DFT results

An As atom (bonded to 1 O at 2.00 Å, 1 Ga at 2.51 Å and 1 In at 2.70 Å; bonded to the added O; 1.1 Å into the In0.5Ga0.5As from the interface) at an As dangling bond (backed by one Al, one Ga and one In) with added OH (charge 0; 0.6 Å into the In0.5Ga0.5As from the interface) in a stack of Al2O3 film on the As-terminated In0.5Ga0.5As(001) substrate was studied in PBEsol ΔSCF on HSE06 geometries (remark: atoms' shifts narrowly missed their lab check; one small model of the interface; the alloy is an ordered stand-in), where its ΔBE(As 3d) vs. the interior average of defect-free In0.5Ga0.5As equals 0.84 eV, its initial-state term of the As 3d XPS chemical shift, measured from the mean peak position within the In0.5Ga0.5As layer of the defect-free model equals 0.86 eV and its core-hole relaxation part of the As 3d chemical shift with respect to the mean line inside the defect-free In0.5Ga0.5As equals -0.02 eV.

C on N's site next to Mg on Al's site in wurtzite AlN (space group P63mc) (charge -1, spin 1/2, about C3v symmetry, nucleus: C with 3 Al at 1.91 Å and 1 Mg at 2.16 Å, part of the defect and with the most spin) was studied in DFT-HSE06, where its isotropic HFCC for ¹³C equals 28.1 MHz, its ¹³C anisotropic hyperfine parameter b (A∥ = a + 2b) equals 59.2 MHz, its net unpaired spin inside the atomic Voronoi polyhedron equals 0.675 electrons, its s-orbital spin population in the atom's PAW sphere equals 0.016 electrons and its p-orbital spin population in the atom's PAW sphere equals 0.331 electrons.

Within r2SCAN on r2SCAN+rVV10 geometries, a surface N atom (bonded to 2 H, and to O of the adsorbate; donating an H bond to N; 1.8 Å above the adsorbate-free surface's top heavy atom) beside reacted O3 (split into H2NO (with NH2 from the slab, with no bond to the surface) and O2 (on Ga)) on GaN(10-10) surface with every topmost Ga capped by one NH2 and every topmost N by one H (adsorbate coverage of 1.01 per nm²) (remark: other products may be lower; less sure, as electrons probably drifted into a level that the hole pulls down) is found to have a final-state partial charge on N from Bader analysis, including the charge of the core hole of -0.71 e.

A platinum-on-aluminum substitution (Pt(Al)) in AlAs8Ga7 (space group F-43m, cubic) (ordered alloy) was studied in DD-RSH-CAM, where its nearest-neighbor Pt-As distance (charge state -2) equals 2.41 Å and its platinum displacement from the lattice site in the -2 charge state equals 0.10 Å.

Within r2SCAN+rVV10, the etch step (*O)3Si(CH3) + OH(g) → (*O)3Si(CH2•) + H2O(g) (OH• taking H) on hydroxylated (101) face of α-cristobalite (SiO2) bearing 4.9 Q³ silanols per nm² (1.63 nm² supercell) (remark: charges from the smooth valence density) is found to have a Bader charge of the reacting C atom at the transition state of -0.75 e, a Bader charge of the reacting H atom at the transition state of 0.17 e and a Bader charge of the reacting O atom at the transition state of -0.80 e.

Within HSE06 on r2SCAN geometries, an O atom (bonded to 2 Ga and 2 Zn; 2.84 Å from the defect) at an O vacancy holding one H (charge +1; as H on metal; the missing O was bonded to 1 In and 2 Ga; nearest metals Ga at 1.9 Å, In at 2.1 Å, Ga at 2.4 Å, Zn at 2.8 Å and In at 3.6 Å) in a-In–Ga–Zn–O with cation ratio In:Ga:Zn = 1:2:1 (remark: such values missed their lab check; a learned potential made the glass) is found to have a C_Q(¹⁷O) of -1.36 MHz.

The carbon–lanthanum complex (C(O)–La(Hf)) in HfO2 (space group Pca2_1, orthorhombic) (charge +1, at a 4-fold site of O, C1 symmetry, local vibrational mode: the only one) was studied in DFT-r2SCAN (remark: its lab check passed, but had no case like this), where its vibrational frequency in the harmonic approximation equals 874 cm^-1 and its harmonic vibrational wavenumber after ¹²C → ¹³C isotopic substitution of the defect's C equals 852 cm^-1.

An interstitial platinum atom (Pt(i)) in alpha-quartz GeO2 (space group P3_121, trigonal) (most stable configuration on the diffusion path) was studied in DFT-HSE06 (remark: a rival form or path lies close; not checked against measurements), where its Ω_rel at q = 0 equals 23.9 Å^3.

The recoil ejection of NH from the surface of amorphous Si2N2O terminated by 1.7 NH2, 3.4 OH and 3.4 NH per nm² (10.66 eV center-of-mass recoil of NH along the outward normal, with its N atom 1.94 Å below the highest atom and 2 N-Si bonds to the substrate, cell area 1.18 nm², T = 0 K, one trajectory) was studied in r2SCAN molecular dynamics (remark: a learned potential made the glass), where its perpendicular kinetic energy E⊥ of NH at 4.76 fs equals 8.40 eV, its perpendicular kinetic energy E⊥ of NH at 10.3 fs equals 4.37 eV, its perpendicular kinetic energy E⊥ of NH at 18.48 fs equals 1.73 eV, its perpendicular kinetic energy E⊥ of NH at 30.84 fs equals 1.13 eV, its perpendicular kinetic energy E⊥ of NH at 44.21 fs equals 1.01 eV and its perpendicular kinetic energy E⊥ of NH at 58.4 fs equals 0.95 eV.

The band of the symmetric B-Cl stretch of Cl bonded to B (mixed with the motion of the slab's own bonds; Si-B stretch of B bonded to two Cl and Si; the lower in wavenumber of 2 such; one mode per cell) at the reacting site after the step BCl3(g) → BCl2* + Cl* (at two bonded surface atoms (bare Si and bare Si)) on otherwise hydrogen-terminated Si(110) surface (1.3 nm² supercell) was studied in r2SCAN+rVV10 (remark: the product may have lower forms), where its mean bond length ⟨r⟩ of the stretching bonds equals 1.747 Å and its Cartesian force constant of the bonded pair projected onto the bond axis equals 17.3 eV/Å².

A C atom (bonded to 2 C and F) of intact adsorbed hexafluorobutadiene on clean monoclinic ZrO2(-111) slab (adsorbate coverage of 0.75 per nm²) was studied in PBEsol ΔSCF on r2SCAN+rVV10 geometries (remark: its lab check passed, but had no case like this; at best metastable, as a reacted form is lower), where its binding energy Eb of the carbon 1s level with respect to the vacuum level of the surface without adsorbates (calibrated to one measured line) equals 292.16 eV.

Within r2SCAN with HSE06 band edges, Ir on In's site in InAl3P4 (space group P-43m) (an ordered alloy) (remark: spin-orbit coupling matters here, and is left out; less sure for a partly filled d or f shell; the host's gap may be too narrow) is found to have an ε(2+/+) − Ev of 0.44 eV, an Ec − ε(2+/+) of 1.96 eV, an ε(+/0) − Ev of 1.06 eV, an Ec − ε(+/0) of 1.34 eV, an ε(0/-) − Ev of 1.48 eV and an Ec − ε(0/-) of 0.92 eV.

A molybdenum-on-cadmium substitution (Mo(Cd)) in zinc-blende CdTe (μ_tot(q = +2) = 2 μB, μ_tot(q = +1) = 3 μB) was studied in HSE06 + one-dimensional multiphonon theory (remark: from an extrapolated curve; other routes probably dominate; such values missed their lab check badly, and real capture can be far faster), where its σn(T = 300 K) for direct multiphonon capture of an electron at a defect of charge +2 equals 5.1e-22 cm², its σn(T = 450 K) for direct multiphonon capture of an electron at a defect of charge +2 equals 6.2e-20 cm², its electron capture coefficient Cn at room temperature by direct multiphonon capture, initial charge state +2 equals 1.9e-14 cm³/s and its thermal activation energy of σn near 300 K, electron capture at q = +2 equals 0.36 eV.

SiH2Cl adsorbed on Si-terminated MnP-type RhSi(011) (axes b < a < c) precovered with 4.4 PF3 per nm² (1.58 nm² surface supercell) was studied in RPBE//rev-vdW-DF2 (remark: the same calculation in rev-vdW-DF2 missed its lab check on clean surfaces), where its E_f [SiH4(g)/HCl(g)/H2(g) reference] equals 0.11 eV.

The reaction H* + H* → H2(g) (recombinative desorption) at two bonded surface atoms (Ga-H and N-H) on GaN(10-10), otherwise clean, with a single Si in the closest top site of the same kind not bonded to the site (surface cell area 1.32 nm²) was studied in transition-state theory on ωB97M-V//r2SCAN+rVV10 (remark: r2SCAN+rVV10 missed its lab check on barriers), where its log10(k/s⁻¹) at 700 °C equals 0.1, its log10(k/s⁻¹) at 900 °C equals 2.4 and its log10(k/s⁻¹) at 1100 °C equals 4.0.

A C atom (in C2H6N; bonded to 3 H and N; one of 2 alike) of the adsorbed product of the step Zr(NMe2)4 → Zr(NMe2)3* + NMe2* on bare Ge(100) in the p(2×2) buckled-dimer reconstruction (adsorbate coverage of 0.78 per nm²) was studied in PBEsol ΔSCF on r2SCAN+rVV10 geometries (remark: not checked against measurements; the product may have lower forms), where its C 1s XPS binding-energy shift referenced to the 8-atom mean for C bonded to 3 H and N in gaseous Zr[N(CH3)2]4 equals -0.93 eV.

Within LDA on PBEsol geometries, randomly distributed O interstitials in Al3Ni2 (space group P-3m1, trigonal) (3.0 per 100 lattice sites, begun near sites of Ni, with those atoms pushed between the sites instead) (remark: not fully relaxed) is found to have a density of states at the Fermi level of 0.31 states/(eV atom).

adsorbed AlH(CH3)2 splitting into adsorbed AlH(CH3) and CH3 on the η2-CuAl(001) slab (Al/Cu-terminated, axes b < c < a) was studied in r2SCAN+rVV10//rev-vdW-DF2 (remark: the same calculation in rev-vdW-DF2 missed its lab check; no saddle was found on the path), where its barrier along the proposed path, relative to the adsorbed reactant equals 0.32 eV and its peak energy of the proposed reaction pathway with respect to the gaseous reactant equals -1.71 eV.

an O vacancy near the interface of amorphous La2O3 on amorphous SiO2 (4.1 Å into the amorphous La2O3 from interface 1, at a site bonded to 4 La) was studied in HISS (remark: one site in one model; a nearby site is lower; a lower state of another sort isn't counted; not converged with the cell's size; a lower structure may be missing; the same calculation in HSE06 missed its lab check), where its U_eff = E(q+1) + E(q−1) − 2E(q) at q = +1 equals 0.93 eV.

the first transition state in the aqueous cleavage of the Ge-O bond of Ge(OH)3-OSiH3 (a cluster model of SiGe's oxide) by H3PO4 (1 further explicit water, etchant at 1 mol/L, associative path; at this point: Ge-O forms) was studied in ωB97M-V/SMD//B3LYP-D4, where its Wiberg bond index (WBI) for the Ge-O bond to the departing group equals 0.70, its central Ge atomic charge (IAO) equals 1.77 e, its net atomic charge of the leaving O from IAO population analysis equals -0.99 e and its Wiberg bond order (WBO) of the forming germanium–oxygen bond equals 0.15.

Within HSE06 (relaxed in HSE06), nitrogen incorporated in place of oxygen in an amorphous oxide of In, Ga and Zn in the atomic ratio 4:1:1 (at the oxygen site whose three bonds to indium measured 2.04, 2.09 and 2.12 Å before defect formation) (remark: a learned potential made the glass; not checked against measurements, and a related check on crystals missed; one site in one model) is found to have an Ec − ε(+/0) of 0.26 eV, an ε(+/-) − Ev of 2.12 eV and an ε(+/0) − Ev of 2.07 eV.

Be on B's site next to interstitial H in BN (space group F-43m) (charge -1, spin 1/2, about C3v symmetry, nucleus: B with 4 N at 1.54 to 1.59 Å and 1 H at 1.62 Å, 1.62 Å from the atom with the most spin, mean of 3 alike) was studied in PBEsol on HSE06 geometries (remark: this charge is never the stable one), where its a_iso(¹¹B) equals 4.49 MHz, its b(¹¹B) (A∥ = a + 2b) equals 2.48 MHz, its ¹¹B quadrupolar coupling constant CQ equals -0.43 MHz and its net unpaired spin inside the atomic Voronoi polyhedron equals 0.009 electrons.

A Si atom (in H8NSi3; bonded to 3 H and N, and to Cu of the surface) of reacted trisilylamine (split into H8NSi3 (on Cu and O) and H (on Cu)) on pristine Cu2O (111) facet (adsorbate coverage of 0.81 per nm²) was studied in r2SCAN ΔSCF on r2SCAN+rVV10 geometries (remark: its lab check passed, but had no case like this; another termination may be more stable; the surface is metastable, as it has a lower form; other products may be lower), where its binding energy Eb of the silicon 2p3/2 level with respect to the vacuum level of the surface without adsorbates (calibrated to one measured line) equals 106.66 eV.

Within LAK on r2SCAN geometries, a Ga atom (bonded to 4 O; 2.95 Å from the defect) at an O vacancy holding two H (charge +2; as one H on metal and a hydroxyl; the missing O was bonded to 3 Ga; nearest metals Ga at 2.0 Å, Ga at 2.1 Å, Ga at 2.3 Å, Ga at 2.8 Å and Ga at 3.1 Å) in amorphous In-Ga oxide (In:Ga = 1:2) (remark: such values missed their lab check; a learned potential made the glass; the sign means little, as η is near 1) is found to have a ⁷¹Ga quadrupolar coupling constant C_Q of 18.3 MHz.

S on N's site in β-Si3N4 (space group P63/m) (2c (on the threefold axis) N site, charge -1, no free-carrier scattering, 1e20 defects/cm³) was studied in PBEsol (partly with r2SCAN force constants) + T-matrix and Boltzmann transport (remark: the same calculation in r2SCAN missed its lab check on dopants that give free carriers; the defect's scattering is probably a little low; this method makes the pure crystal's conductivity far too high), where its κL (⊥ c, 300 K) equals 63.9 W/m-K and its phonon thermal conductivity parallel to the c-axis at room temperature equals 122 W/m-K.

MoCl5 on the (321) surface of molybdenum precovered with 5.4 aluminum atoms per nm² (1.11 nm² surface supercell) was studied in optB88-vdW//rev-vdW-DF2 (remark: the same calculation in rev-vdW-DF2 missed its lab check on clean surfaces; it may split as it lands; an adsorbed state may be short-lived; the clean surface was searched harder than the layer), where its change in adsorption energy relative to the clean surface (positive = weaker binding) equals 2.01 eV.

Within LAK on r2SCAN geometries, a Ga atom (bonded to 5 O; 2.61 Å from the defect) at an O vacancy (charge +2; the missing O was bonded to 3 In and 1 Ga; nearest metals In at 2.1 Å, In at 2.2 Å, In at 2.6 Å, Ga at 2.6 Å and In at 3.6 Å) in amorphous In-Ga oxide (In:Ga = 3:1) (remark: such values missed their lab check; a learned potential made the glass) is found to have a ⁷¹Ga quadrupolar coupling constant C_Q of -17.9 MHz.

Within RPBE//r2SCAN+rVV10, the etch step (*Cl)(*O)(*OH)2AlCl2 → the surface without it + AlCl3(g) (AlCl3 leaving; once the site has reacted with 3 HCl) on unpassivated surface of amorphous Al2O3 (at the Al that starts bonded to O at 1.87, O at 1.94, O at 1.99, Cl at 2.25, Cl at 2.35 and Cl at 2.43 Å, whose 1.94 Å bond breaks, whose 1.87 Å bond breaks, whose 1.99 Å bond breaks, 1.11 nm² cell) (remark: not checked against measurements; it's only for a move to another site; one patch of a glass that a learned potential made) is found to have a ΔE_rxn to the adsorbed (pre-desorption) products of -0.07 eV.

Within r2SCAN+rVV10//rev-vdW-DF2, the reaction AlHF* → AlH* + F* on Al-terminated NiAl(100) (remark: this method puts whole depositions too far uphill) is found to have a reaction energy at infinite separation of the adsorbed species of -0.27 eV.

Cleavage on the (11-20) plane of ZrB2 (space group P6/mmm) (AlB2-type structure, cut between atomic planes 1.58 Å apart, with Zr and B outermost on both sides) was studied in DFT-r2SCAN, where its number of broken bonds per unit area equals 51.3 per nm² and its constrained (uniaxial-strain) modulus M normal to the plane equals 575 GPa.

Within HISS, an yttrium vacancy defect (Vac(Y)) in bixbyite O3Y2 (on Y bonded to 6 O at 2.28 Å on average, magnetization 1 μB per cell at charge 0 and 0 μB per cell at charge -1) (remark: one charge is never the lowest (negative U); the host also self-traps holes; from an extrapolated curve; such barriers missed their lab check, and real ones can be far lower) is found to have a classical hole-capture energy barrier from the crossing of the configuration-coordinate curves, initial charge -1 of 0.12 eV.

lateral Pd diffusion within the coincidence-lattice interface of Cu(111) on Ti-terminated TiN(111) (coincidence-site match of 4:3 surface cells, θ = 30°, TiN strain -2.4%, -2.4%) was studied in DFT-r2SCAN (remark: this method missed its lab check; an idealized interface; may depend on the cell's width), where its solute segregation energy from the preferred site in bulk copper (negative for binding) equals -0.26 eV.